Computed values

We ran rev-vdW-DF2 on the reaction MoHCp(CO)3* → MoH(CO)3* + (Cp)* on Mo(110) precovered with 9.1 CO per nm² (cell cross-section 1.75 nm^2) (remark: this method missed its lab check on clean surfaces' barriers; only an estimate, as no saddle converged) and found that its activation barrier relative to the adsorbed reactant is 5.22 eV and its saddle-point energy with respect to the gaseous reactant is 1.08 eV.

We ran LAK on r2SCAN geometries on an In atom (neighbours O at 2.10, 2.11, 2.28, 2.29 and 2.32 Å; H at 1.90 Å; nearest metal In at 3.00 Å; 1.9 Å from the defect) at an O vacancy holding one H (charge 0; as H on metal; the missing O was bonded to 2 In and 1 Zn; nearest metals In at 1.6 Å, Zn at 2.4 Å, In at 2.4 Å, Ga at 3.0 Å and In at 3.7 Å) in amorphous InGaZnO4 of low density (4.75 g/cm³) (remark: a learned potential made the glass; it may ionize in a larger cell; this form is never the stable one in HSE06) and found that its s-like net spin within the atom's PAW radius is 0.024 electrons, its p-orbital spin population in the atom's PAW sphere is 0.021 electrons and its l = 2 spin population in the atom's PAW augmentation sphere is 0.007 electrons.